First-principles data

Q: What does r2SCAN+SOC give for orthorhombic TlScSb2O8 in Cmmm?
A: The valence-band spin splitting Δv is 0.00 meV, the VB spin-splitting coefficient α is 0.00 eV Å, the energy separation of the spin-split conduction bands is 0.00 meV and the spin-splitting coefficient αCB is 0.00 eV Å.